Crystal & Symmetry & Functional & Volume-normalized absorption cross section of a small nanosphere in water (400–700 nm) [μm²/μm³] & Volume-normalized absorption cross section of a small nanosphere in water (700–1350 nm) [μm²/μm³] \\
\hline
tetragonal Pt$_{12}$AgSn$_{3}$ & P4/mmm & r²SCAN & 12 & 2.8 \\
Sc4RuAl & F-43m & r²SCAN & 15 & 5.0 \\
rhombohedral Sc$_{4}$NiPt$_{2}$Ag & R-3m & r²SCAN & 26 & 7.8 \\
ZrPtAl & P-62m & r²SCAN & 14 & 4.7 \\
monoclinic Ag$_{2}$SnSb & C2/m & r²SCAN & 12 & 3.8 \\
SrPd4CuIn2 & R-3m & r²SCAN & 30 & 5.4 \\
monoclinic Au$_{3}$Zn$_{5}$ & C2/m & r²SCAN & 8.3 & 2.6 \\
SrRh2H7 & Cmmm & r²SCAN & 35 & 2.7 \\
tetragonal TaWAl$_{6}$ & P4/mmm & r²SCAN & 6.1 & 4.5 \\
tetragonal BaMg$_{9}$Au$_{2}$ & I4$_{1}$/amd & r²SCAN & 15 & 3.5 \\
monoclinic NaI$_{2}$ & C2/c & r2SCAN+rVV10 & 43 & 8.7 \\
hexagonal LaMn$_{3}$Ge$_{2}$ & P6$_{3}$/mmc & r²SCAN & 16 & 6.8 \\
monoclinic Tl$_{2}$Cu$_{3}$Br$_{8}$ & C2/m & r2SCAN+U+rVV10 & 18 & 14 \\
rhombohedral Pt$_{2}$AgZn & R-3m & r²SCAN & 23 & 5.0 \\
HoOsB4 & Pbam & r²SCAN & 10 & 6.8 \\
Ba6Au3N2 & I4/mmm & r²SCAN & 26 & 16 \\
orthorhombic Dy$_{3}$Zn$_{11}$ & Immm & r²SCAN & 15 & 4.5 \\
hexagonal Ru$_{6}$ZnP$_{4}$ & P-6m2 & r²SCAN & 12 & 4.3 \\
cubic La$_{6}$MgTe$_{8}$ & Fm-3m & r2SCAN+rVV10 & 5.7 & 18 \\
cubic Ca$_{3}$Ag$_{4}$Al$_{4}$ & I-43m & r²SCAN & 20 & 4.5 \\
hexagonal NbRuSn & P-62m & r²SCAN & 7.9 & 2.4 \\
TaNbRhCu & Pmmm & r²SCAN & 15 & 3.5 \\
hexagonal CsV$_{3}$F$_{9}$ & P6/mmm & r2SCAN+U & 0.11 & 2.5 \\
rhombohedral RhPt$_{2}$Ag & R-3m & r²SCAN & 14 & 2.3 \\